Calculated properties

gaseous AlH2(SiH3), name: dihydrido(silyl)aluminium by binary-encounter-Bethe (BEB) theory on G0W0 levels//ωB97X-D3(BJ) (remark: not checked against measurements) → energy of the electron-impact ionisation cross-section maximum 54 eV
gaseous Se(SH), name: (sulfanyl)selenium by binary-encounter-Bethe (BEB) theory on G0W0 levels//ωB97X-D3(BJ) (remark: not checked against measurements) → energy of the electron-impact ionisation cross-section maximum 58 eV
gaseous SnMe(SiH3), name: methyl(silyl)tin by binary-encounter-Bethe (BEB) theory on G0W0 levels//ωB97X-D3(BJ) (remark: not checked against measurements) → energy of the electron-impact ionisation cross-section maximum 54 eV
gaseous SiCpMe, name: (cyclopentadienyl)(methyl)silicon by binary-encounter-Bethe (BEB) theory on G0W0 levels//ωB97X-D3(BJ) (remark: not checked against measurements) → energy of the electron-impact ionisation cross-section maximum 66 eV
gaseous Al(C5Me5)Me2, name: dimethyl(pentamethylcyclopentadienyl)aluminium by binary-encounter-Bethe (BEB) theory on G0W0 levels//ωB97X-D3(BJ) (remark: not checked against measurements) → energy of the electron-impact ionisation cross-section maximum 69 eV
gaseous GaMe2(nPr), name: dimethyl(propyl)gallium by binary-encounter-Bethe (BEB) theory on G0W0 levels//ωB97X-D3(BJ) (remark: not checked against measurements) → energy of the electron-impact ionisation cross-section maximum 72 eV
gaseous SiCl4(NHMe2), name: tetrachloro(dimethylamine)silicon by binary-encounter-Bethe (BEB) theory on G0W0 levels//ωB97X-D3(BJ) (remark: not checked against measurements) → energy of the electron-impact ionisation cross-section maximum 70 eV
gaseous InMe2(nPr), name: dimethyl(propyl)indium by binary-encounter-Bethe (BEB) theory on G0W0 levels//ωB97X-D3(BJ) (remark: not checked against measurements) → energy of the electron-impact ionisation cross-section maximum 72 eV